Computed values

When an O atom (bonded to 4 Zn; 3.07 Å from the defect) (the lower in shift of 2 such) at interstitial H (charge -1; as H on metal; nearest metals Zn at 1.6 Å, Zn at 1.7 Å, Zn at 2.8 Å, Zn at 3.1 Å and Zn at 3.2 Å) in non-crystalline Ga-Zn oxide of metal composition Ga:Zn = 1:5 is calculated with DFT (r2SCAN) (remark: not checked against measurements; a learned potential made the glass; usually not the lowest form at this charge; includes a lasting rearrangement of the glass; without the cell's charged background, about 0.2 eV higher per unit of positive charge; with the core hole its sign may differ), the initial-state O 1s binding energy relative to the average for oxygen in the defect-free film is -0.27 eV and the defect-induced initial-state shift in the O 1s binding energy of the same atom is -0.03 eV. When the ligand substitution [Rh(H$_2$O)$_6$]³⁺ + C$_5$H$_7$O$_2$⁻ → [Rh(C$_5$H$_7$O$_2$)(H$_2$O)$_4$]²⁺ + 2 H$_2$O in water (ligand, in any protonation state: acetylacetonate) is calculated with DLPNO-CCSD(T)/CBS//B3LYP-D4 plus ωB97M-V/SMD solvation with no outer waters (remark: the same calculation in ωB97M-V/SMD missed its lab check; the method's mean absolute error on like measurements is 9.5 log units), the binding constant expressed as log10 K at 25 °C is 32.3. When an In atom (bonded to 5 O; to 6 O without the defect; 2.82 Å from the defect) at interstitial H (charge -1; as H on metal; nearest metals Zn at 1.7 Å, In at 1.9 Å, In at 2.8 Å, Zn at 2.8 Å and Zn at 2.9 Å) in non-crystalline In-Zn oxide of metal composition In:Zn = 1:5 is calculated with LAK on r2SCAN geometries (remark: such values missed their lab check, which had only other elements; a learned potential made the glass; usually not the lowest form at this charge), the ¹¹⁵In nuclear quadrupole coupling constant (C_Q) is -196 MHz. When an O atom (bonded to 2 Ga and 1 Zn; 2.77 Å from the defect) at an O vacancy holding one H (charge +1; as H on metal; the missing O was bonded to 2 Ga and 2 Zn; nearest metals Zn at 1.8 Å, Ga at 1.9 Å, Ga at 2.4 Å, Zn at 2.4 Å and Ga at 3.5 Å) in amorphous 1:3:6 indium-gallium-zinc oxide is calculated with DFT (r2SCAN) (remark: such values missed their lab check; a learned potential made the glass), the ¹⁷O NMR quadrupolar coupling parameter C_Q is 3.73 MHz and the EFG tensor asymmetry is 0.74. We ran PBE0-D3(BJ) on r2SCAN+rVV10 geometries on the reaction Si-O + H2S → Si-SH + H-O of one molecule with one Si-O bond in non-crystalline La$_2$Si$_2$O$_7$ (at one 1.61 Å bond between the attacked Si (bonded to 4 O) and the leaving O (bonded to 1 Si and 2 La, at 99° and 109° to the bond), selected for its low transition state) (remark: barely checked against measurements; a learned potential made the glass; other bonds change too; probably about 0.2 eV too low, to judge by coupled cluster on molecules; the search is unsure in glasses with a metal; the attacked bond doesn't fully break) and found that its transition state energy E$_{TS}$ (referenced to the free gas and pristine glass) is 1.43 eV. When the recoil ejection of SiBr3 from the surface of (100) silicon substrate, originally bare with buckled dimers in a p(2×2) pattern, that has taken up 13.5 × 10¹⁴ Br atoms cm⁻² (SiBr$_3$ with 1 Si-Si bond to the surface given a translational kick straight out along the normal, its Si starting 2.04 Å under the highest atom, in a 1.18 nm² cell at 0 K) is calculated with DFT (r2SCAN) (remark: Bader's method divides the host's own bonds unreliably), the Bader partial charge on the recoil silicon atom before it is kicked is 1.90 e and the average net atomic charge (Bader) per Si atom bonded to it before the recoil is applied is 1.26 e. We ran hybrid DFT (HSE06) on the Hf$_\text{Al}$-H$_\text{i}$ associate in wurtzite AlN (charge +1, spin 1/2, about Cs symmetry, nucleus: Al with 4 N at 1.88 to 1.90 Å, 3.63 Å from the atom with the most spin) (remark: this charge is never the stable one; the sign means little, as η is near 1) and found that its quadrupole coupling constant C$_Q$(²⁷Al) is 1.70 MHz and its asymmetry parameter of the electric-field-gradient (EFG) tensor is 0.94. We ran r2SCAN+rVV10 on the band of the symmetric N-C stretch of CH3 bonded to N (one mode per cell) at the reacting site after the step SiMe3(NMe2) → SiMe3* + NMe2* on clean (110) surface of copper (1.1 nm² surface cell) (remark: not checked against measurements; the product may have lower forms) and found that its IR intensity per cell with the field normal to the surface is 14 km/mol. When the formation of MoHBr$_4$I from MoBr$_4$ and HI by gas-phase oxidative addition is calculated with CCSD(T)//ωB97X-D3(BJ) (remark: the same calculation in ωB97M-V missed its lab check on transition metals' reaction enthalpies; a species has a lower, rearranged form), the reaction enthalpy ΔH$_r$ (298 K) is 93.4 kJ/mol. We ran optB88-vdW//rev-vdW-DF2 on Ni(iPr-amd)2 adsorbed on Ni/Si-terminated NiSi(010) (axes b < a < c) (iPr-amd: N,N'-diisopropylacetamidinate) (remark: the same calculation in rev-vdW-DF2 missed its lab check on binding energies; the surface itself rearranges) and found that its Gibbs free energy change on adsorption (harmonic) at 200 °C and 10 Pa is -2.05 eV, its Gibbs free energy change on adsorption (harmonic) at 300 °C and 10 Pa is -1.68 eV and its Gibbs free energy change on adsorption (harmonic) at 400 °C and 10 Pa is -1.31 eV. We ran LDA on rescaled PBEsol geometries on the (210) facet of Ir [Fm$\bar{3}$m, no. 225] (vicinal to (110), no surface reconstruction) (remark: not checked against measurements) and found that its surface energy is 3.70 J/m². When an In atom (bonded to 6 O; 3.49 Å from the defect) at an O vacancy holding two H (charge +2; as one H on metal and a hydroxyl; the missing O was bonded to 2 In and 1 Ga; nearest metals Ga at 1.8 Å, In at 2.0 Å, In at 2.3 Å, In at 3.2 Å and In at 3.5 Å) in amorphous In-Ga-Zn oxide (In:Ga:Zn = 10:1:1) is calculated with DFT (r2SCAN) (remark: not checked against measurements; a learned potential made the glass; without the cell's charged background, about 0.2 eV higher per unit of positive charge; with the core hole its sign may differ), the initial-state In 1s binding energy relative to the average for indium in the defect-free film is 0.12 eV and the defect-induced initial-state shift in the In 1s binding energy of the same atom is -0.04 eV. We ran r2SCAN-D4//ωB97X-D3(BJ) on the gas-phase abstraction Ru(EtCp)(dmpd) + F → Ru(cyclo[C(CHCH3)CHCHCHCH])(dmpd) + HF (dmpd: 2,4-dimethylpentadienyl) (remark: the same calculation in ωB97M-V missed its lab check on activation energies) and found that its Δ‡H at 298 K (doublet PES, referenced to separated reactants) is -172.9 kJ/mol. When Tc$_\text{C}$ in diamond (C) (charge 0, spin 1/2, about D2d symmetry, nucleus: Tc with 12 C at 1.83 to 2.59 Å, part of the defect and with the most spin) is calculated with DD-PBE0 on HSE06 geometries (remark: not checked against measurements), the e²qQ/h of ⁹⁹Tc is -44.7 MHz. We ran TASK on r2SCAN geometries on Te-doped Si$_3$Ge (P-4m2, 3.12% of Ge sites substituted, 3.8×10²⁰ cm⁻³) (ordered alloy supercell, periodic charge-neutral doping, pristine r2SCAN lattice constants, SOC not included) (remark: not checked against measurements) and found that its spectral weight of the unfolded band at the Fermi surface is 66 %, its Te contribution to the band at the Fermi level is 9.4 % and its site-projected band weight at the Fermi surface (replaced atom, before doping) is 1.1 %. When a Hf atom (bonded to 6 O at 1.92 to 2.62 Å; 2.4 Å from the defect's centre; 1.3 Å into the orthorhombic Hf0.5Zr0.5O2 from the interface) at an O vacancy (charge -2; 3.0 Å into the orthorhombic Hf0.5Zr0.5O2 from the interface) in a stack of orthorhombic-phase (100) Hf$_{0.5}$Zr$_{0.5}$O$_2$ on top of a-SiO$_2$ is calculated with PBEsol ΔSCF on HSE06 geometries (remark: atoms' shifts narrowly missed their lab check; one small model of the interface; the alloy is an ordered stand-in; the frozen core made Hf's shifts 21% too large in test molecules), the XPS binding-energy shift of Hf 4f from the same atom's defect-free value is -1.27 eV, the initial-state Hf 4f binding energy shift relative to the same atom in the defect-free structure is -0.86 eV and the ΔE$_B$^final(Hf 4f), screening term only, vs. the same atom without the defect is -0.41 eV. We ran DFT (PBEsol) on the band of the twist of CH2 bonded to C and Mo (mixed with the rock of CH3 bonded to C; one mode per cell) at the reacting site after the step O-MoCl4* + BEt3 → O-MoEtCl3* + BEt2Cl (earlier: MoCl5 binds at O-H and loses Cl as HCl) on α-cristobalite SiO$_2$(101) slab bearing 4.9 single silanols (≡Si-OH) per square nanometer of surface (1.6 nm² surface cell) (remark: such values missed their lab check in r2SCAN+rVV10; the product may have lower forms) and found that its harmonic vibrational frequency is 841 cm^-1. We ran rev-vdW-DF2 on the reaction CHOH* → HCO* + H* on Al-terminated Ni2Al3(10-11) (remark: this method missed its lab check) and found that its transition-state energy relative to the adsorbed reactant is 0.65 eV. When Ca/Zr co-substituted AlN in the layered hexagonal phase, kept flat, with cation-site fractions of 8.33% and 8.33%, respectively (in-plane lattice fixed to that of wurtzite (0001) at 0% biaxial strain, one Al$_{40}$Ca$_4$Zr$_4$N$_{48}$ special quasirandom structure) is calculated with r2SCAN+rVV10, the effective coordination number (ECN) of N is 3.3 and the mean bond length of nitrogen atoms is 1.859 Å. When a single Ga adatom on monolayer WSe2 is calculated with DFT (PBEsol) (remark: the same calculation in r2SCAN+rVV10 missed its lab check on barriers), the minimum activation energy for surface diffusion by hopping is 0.176 eV. We ran LAK on r2SCAN geometries on an H atom (neighbours In at 1.73 Å (which has 5 O), Zn at 1.82 Å (3 O), In at 2.11 Å (6 O); nearest O at 2.25 and 2.39 Å) at interstitial H (charge -1; as H on metal; nearest metals In at 1.7 Å, Zn at 1.8 Å, In at 2.1 Å, In at 3.3 Å and In at 3.4 Å) in non-crystalline In-Zn oxide of metal composition In:Zn = 2:1 (remark: such values missed their lab check, which had only other elements; a learned potential made the glass; usually not the lowest form at this charge) and found that its ²H quadrupole coupling constant C_Q is 0.064 MHz and its EFG tensor asymmetry is 0.76. We ran HSE06 on r2SCAN geometries on the metal atom (of those within 4 Å) whose 1s level changes most at interstitial H (charge +1) in non-crystalline In-Ga oxide of metal composition In:Ga = 3:1 (remark: such values missed their lab check, which had only other elements; a learned potential made the glass; some sites include a lasting rearrangement of the glass) and found that its average absolute ¹¹⁵In quadrupole coupling constant C_Q over 25 sites occupied by In is 190 MHz, its smallest ¹¹⁵In NMR quadrupolar coupling magnitude C_Q among 25 sites where the atom in question is indium is 60 MHz, its ¹¹⁵In C_Q magnitude (max. of 25 In sites) is 348 MHz, its standard deviation (1σ) of the magnitude of the ¹¹⁵In quadrupolar coupling constant C_Q over 25 In sites is 67 MHz, its mean absolute ¹¹⁵In NQCC (C_Q) for the 8 sites with 5 O in the first coordination shell is 180 MHz and its mean absolute ¹¹⁵In NQCC (C_Q) for the 15 sites with 6 O in the first coordination shell is 196 MHz. We ran RPBE on rescaled PBEsol geometries on adsorbed atomic H on the (111) surface of Rh [Fm-3m] (unreconstructed, with the B step (close-packed, with a triangular microfacet), on the vicinal (332) surface with terraces 12.3 Å wide, one H per 8.0 Å of step, with H at the step, in an fcc hollow, bonded to 2 Rh of the step's edge and 1 Rh of the terrace) (remark: not checked against measurements) and found that its relative energy ΔE with respect to the most favorable terrace site is -0.03 eV. We ran transition-state theory on PBEsol on a single Au adatom on W(211) (remark: the same calculation in r2SCAN+rVV10 missed its lab check on barriers) and found that its per-path rate constant for hopping in the lowest-barrier direction at 25 °C is 3.7e+06 s⁻¹, its per-path rate constant for hopping in the lowest-barrier direction at 100 °C is 4.2e+07 s⁻¹, its per-path rate constant for hopping in the lowest-barrier direction at 250 °C is 6.7e+08 s⁻¹ and its per-path rate constant for hopping in the lowest-barrier direction at 400 °C is 3.1e+09 s⁻¹.